{"compound": "NaAgGa2O4", "space_group": "P-3m1", "system": "(01-12) surface", "method": "DFT-r2SCAN", "ionization potential [eV]": 5.00}
{"compound": "Ra2PO2N2H", "space_group": "P2_12_12_1", "method": "r2SCAN+D4", "formation energy [eV/atom]": -1.85}
{"compound": "MgNa2I2Br2", "space_group": "Cmmm", "method": "DFT-HSE06", "calculated least direct gap [eV]": 4.76, "calculated band gap with spin-orbit coupling [eV]": 4.55}
{"compound": "Li3Zn4VS8", "space_group": "P-4", "system": "interstitial Cu", "method": "DFT-r2SCAN", "change of the cell's net moment with one Cu atom added [μB]": 1}
{"compound": "IrB2", "space_group": "C2/m", "method": "DFT-r2SCAN", "formation energy [eV/atom]": -0.10}
{"compound": "(001)-oriented SrKSiTe3 surface", "space_group": "Cmcm", "method": "DFT-r2SCAN", "ionization potential [eV]": 3.24}
{"compound": "GaPHCl", "space_group": "P-3m1", "method": "r2SCAN+rVV10", "formation energy [eV/atom]": -0.60}
{"compound": "AlNiCuBr6", "space_group": "R3", "method": "DFT-r2SCAN", "remark": "the magnetic order is undecided", "largest atomic moment [μB]": 1.53, "magnetisation [T]": 0.10, "lead of parallel spins over the best other order [meV per magnetic atom]": -1}
{"compound": "(001)-oriented Cd4S4HBr surface", "space_group": "P2_1/m", "method": "r2SCAN+rVV10", "semilocal ionisation energy [eV]": 7.05, "semilocal electron affinity [eV]": 5.14}
{"compound": "V4TlSe5S3", "space_group": "Cm", "method": "DFT-r2SCAN", "volume [Å³/atom]": 24.7}
{"compound": "CrTbO3", "space_group": "Pnma", "method": "r2SCAN+U", "density [g/cm³]": 7.81, "energy above competing phases [meV/atom]": -79}
{"compound": "(100)-oriented SnHgAg2Te2Se2 surface", "space_group": "C2", "method": "r2SCAN+rVV10", "surface energy [J/m2]": 0.30}
{"compound": "Ti3Mn2O8", "space_group": "P4_332", "method": "DFT-HSE06", "calculated band gap [eV]": 3.91}
{"compound": "(10-10)-oriented ScAs surface", "space_group": "P6_3/mmc", "method": "RPBE", "adsorption energy of N by RPBE [eV]": 0.94}
{"compound": "(112)-oriented W4V surface", "space_group": "I4/mmm", "method": "DFT-r2SCAN", "surface energy [J/m2]": 3.75}
{"compound": "Ca2ZrO3", "space_group": "P63/mmc", "system": "(10-12) surface", "method": "DFT-r2SCAN", "surface energy [J/m2]": 1.22}